Simulation summary

1. tetragonal PbTiO3 (space group P4mm), Cu on Ti's site: hybrid DFT (HSE06) (remark: this charge state isn't settled) nearest-neighbor Cu-O distance (charge state +1) 1.94 Å, Cu off-site displacement, q = +1 0.13 Å, nearest-neighbor Cu-O distance (charge state -1) 1.91 Å, Cu off-site displacement, q = -1 0.06 Å, nearest-neighbor Cu-O distance (charge state -2) 2.01 Å, Cu off-site displacement, q = -2 0.03 Å
2. Pb2ZrTiO6 (space group R3m, rhombohedral), substitutional copper on the lead site (Cu_Pb), on the 3a site with 9 O neighbours at a mean 2.77 Å: hybrid DFT (HSE06) (remark: this charge state isn't settled) nearest-neighbor Cu-O distance (charge state -3) 2.15 Å, Cu off-site displacement, q = -3 1.24 Å
3. cubic Y2O3 (space group Ia-3, cubic), substitutional copper on the yttrium site (Cu_Y), on the 8a site with 6 O neighbours at a mean 2.28 Å: hybrid DFT (HSE06) nearest-neighbor Cu-O distance (charge state +2) 1.91 Å, Cu off-site displacement, q = +2 0.00 Å, nearest-neighbor Cu-O distance (charge state +1) 2.01 Å, Cu off-site displacement, q = +1 0.13 Å, nearest-neighbor Cu-O distance (charge state 0) 2.13 Å, Cu off-site displacement, q = 0 0.00 Å
4. rutile TiO2, substitutional copper on the titanium site (Cu_Ti): DFT (r2SCAN) nearest-neighbor Cu-O distance (charge state -1) 1.97 Å, Cu off-site displacement, q = -1 0.00 Å
5. alpha-quartz SiO2, substitutional copper on the silicon site (Cu_Si): DD-RSH-CAM nearest-neighbor Cu-O distance (charge state -2) 1.87 Å, Cu off-site displacement, q = -2 0.27 Å
6. alpha-Al2O3 (space group R-3c), Cu on Al's site: hybrid DFT (HSE06) nearest-neighbor Cu-O distance (charge state -2) 1.92 Å, Cu off-site displacement, q = -2 0.55 Å
7. Si2ON2 (space group Cmc21), Cu on Si's site: hybrid DFT (HSE06) nearest-neighbor Cu-O distance (charge state +1) 1.78 Å, Cu off-site displacement, q = +1 0.20 Å, nearest-neighbor Cu-O distance (charge state 0) 1.79 Å, Cu off-site displacement, q = 0 0.10 Å, nearest-neighbor Cu-O distance (charge state -1) 1.82 Å, Cu off-site displacement, q = -1 0.18 Å
8. B-Ta2O5 (space group C2/c), Cu on Ta's site: DFT (r2SCAN) nearest-neighbor Cu-O distance (charge state +3) 1.87 Å, Cu off-site displacement, q = +3 0.55 Å, nearest-neighbor Cu-O distance (charge state +1) 1.80 Å, Cu off-site displacement, q = +1 0.45 Å, nearest-neighbor Cu-O distance (charge state -3) 1.90 Å, Cu off-site displacement, q = -3 0.09 Å